Simulation summary

Formula; Symmetry; System; Method; Remark; Result; measured
L10 iron platinum; P4/mmm, tetragonal; -; HSE06 hybrid DFT; without LO-TO splitting; highest-frequency Γ mode without LO–TO splitting 239 1/cm; -
trigonal Mn₃HgS₂Te₂; P3m1, trigonal; -; LAK; "not the ground state; doubtful: it includes the strain energy of another functional's geometry"; formation enthalpy -0.63 eV/atom; -
SiO2; P21; at 16 GPa; DFT (PBEsol); -; low-frequency dielectric constant 5.0; SiO2 (amorphous, silica glass) at ambient pressure: static permittivity = 3.8 (298 K)
monoclinic Y₅GaN₆; P2/m, monoclinic; -; HSE06 hybrid DFT; -; theoretical VBM–CBM gap 1.44 eV; -
In4NP2As; P-4m2; -; PET-OMat-S (machine-learned potential); -; "elastic tensor component C44 41.30 GPa; Poisson's ratio (Voigt–Reuss–Hill average) 0.286; theoretical Vickers hardness (H_v, empirical model) 4.858 GPa; polycrystalline P-wave velocity 4.519 km/s; isotropic aggregate V_S 2.475 km/s; elastic-constant Debye temperature T_D 284.4 K"; -
ScRhGa5; P4/mmm; -; HISS; -; atomic volume 16.6 Å³/atom; -
tetragonal TiAlSe; P4/nmm, tetragonal; at the lattice parameters of ZrAlSe; HSE06 hybrid DFT; -; softest optical mode frequency at q = 0 (negative if unstable) 64.15 1/cm; -
CdMgZnTe3; Cm; -; DFT-LDA; -; theoretical VBM–CBM gap 1.23 eV; -
cubic SiSn; I2₁3, cubic; -; HSE06 hybrid DFT; -; electronic density of states near the Fermi level (within about 0.4 eV) 0.252 states/eV per atom; -
orthorhombic Na₂CuBi; Cmcm, orthorhombic; -; r2SCAN meta-GGA; -; theoretical VBM–CBM gap 0.66 eV; -
orthorhombic Ni₂PdO₄; Cmmm, orthorhombic; -; DFT (PBEsol); not the ground state; atomic volume 10.4 Å³/atom; -
triclinic SrCaSb₄; P1̄, triclinic; -; r2SCAN meta-GGA; -; "electronic density of states near the Fermi level (within about 0.4 eV) 0.260 states/eV per atom; G_H 20.47 GPa; Young's modulus (Voigt–Reuss–Hill average) 51.41 GPa; maximum phonon frequency at Γ (simulation cell) 172.9 1/cm; ΔH_mix relative to SrSb₂ (P21/m) and CaSb₂ (P21/m) 8.490 meV per atom; Poisson's ratio (Voigt–Reuss–Hill average) 0.256"; -
Fr2MoAgCl6; Fm-3m; on the lattice of Fr2MoAgBr6; HSE06 hybrid DFT; -; "mean NN distance 2.835 angstrom; average nearest-neighbor distance at the 2-coordinate Cl site 2.763 angstrom"; -
orthorhombic CGe₂Si₂; Imm2, orthorhombic; -; PET-OMAD-S (machine-learned potential); without LO-TO splitting; highest-frequency Γ mode without LO–TO splitting 589 1/cm; -
tetragonal Sr₄Au₂N; I4/mmm, tetragonal; -; r2SCAN+SOC; -; formation enthalpy -0.69 eV/atom; -
orthorhombic MgPt₂Zn₃; Cmmm, orthorhombic; -; OFR2; -; electronic density of states near the Fermi level (within about 0.4 eV) 0.320 states/eV per atom; -